Mn6Cu5AuGa6 [P-62m], far pair by HSEsol (remark: doubtful: it includes the strain energy of another functional's geometry) -> interaction energy of the pair (negative for attraction) 0.070 eV
WIr3Co2, slab cut parallel to the (110) plane, about 8 Å thick (on the ordered crystal's own axes) by DFT-PBEsol -> net magnetic moment 0.48 μB/atom
Mg4Y5Ag [P4/mmm], neutral V(Mg) (8-fold site), 40-atom cell by mBEEF -> density of states within about 0.4 eV of the Fermi level 0.931 states/eV per atom
Bi2FeAlO6 [R-3], neutral V(Bi), 40-atom cell, from the pure elements by DFT-HSE06 (remark: not the ground state; doubtful: it includes the strain energy of another functional's geometry) -> formation energy 6.83 eV
Ag3Sn [I4/mmm] by DFT-HSE06 -> density of states within about 0.4 eV of the Fermi level 0.241 states/eV per atom
hexagonal YH3O3 by vdW-DF3-opt1 -> computed smallest direct gap 3.754 eV
InGa6Sb7 [P1], neutral Sb vacancy (site 4 of 4), 28-atom cell, from the pure elements by DFT-r2SCAN -> formation energy 2.85 eV
ZnTe [P6422], (11-20) surface, 11.4 Å film by DFT-PBEsol -> electron affinity 4.31 eV; vs experimental value: ZnTe (cubic, F-43m): electron affinity = 3.5 eV
Ba2Nb5O9 [P4/mmm], Hf(Nb) (4-fold site), 10% Hf by PBEsol+DMFT -> largest lasting moment of a d shell in the paramagnet 0.143 μB, largest instantaneous moment of a d shell 1.548 μB
GaBPSb [Cm], neutral Sb vacancy (site 2 of 3), 24-atom cell by DFT-r2SCAN -> density of states within about 0.4 eV of the Fermi level 0.153 states/eV per atom
Ta8Nb [I4/mmm], neutral Nb(Ta) (next to 8 Ta), 27-atom cell by DFT-r2SCAN -> density of states within about 0.4 eV of the Fermi level 1.282 states/eV per atom
Ti6GaSi [P-6m2], Ge(Si), 1 in 6 by GAM -> density of states within about 0.4 eV of the Fermi level 0.990 states/eV per atom
Zr2MoGe2 [P4/mbm] by DFT-PBEsol -> density of states within about 0.2 eV of the Fermi level 0.334 states/eV per atom
In8Sn3 [C2/m] by DFT-PBEsol -> volume 25.8 Å³/atom
CrRh7 [Fm-3m], neutral V(Cr), 32-atom cell by r²SCAN+rVV10 -> density of states within about 0.4 eV of the Fermi level 1.088 states/eV per atom, spin polarisation near the Fermi level 15.96 %, largest spin moment on one atom 2.848 μB
La2CoNiO6 [R-3] by HSE12s -> net magnetic moment 0.30 μB/atom